Simulation summary

[LDA] Pd6Ge2Si (space group P-62m), P-62m site ordering, fraction of unlike pairs = 42% (remark: doubtful: it includes the strain energy of another functional's geometry): E_rel (reference: P-62m ordering, 50% unlike pairs) = 29.42 meV atom⁻¹